Simulation summary

At the PBEsol on HSE06 geometries level, Al on In's site next to N on O's site in bixbyite In2O3 (Ia-3) (charge +2, spin 1/2, on the In site with 6 O at a mean 2.19 Å, about C1 symmetry, nucleus: In with 5 O at 2.16 to 2.19 Å and 1 N at 2.53 Å, 2.53 Å from the atom with the most spin) (remark: the isotropic part lacks core polarization) shows an isotropic hyperfine coupling constant a_iso for ¹¹⁵In of -94.5 MHz and an anisotropic ¹¹⁵In hyperfine interaction constant b (A∥ = a + 2b) of -1.82 MHz.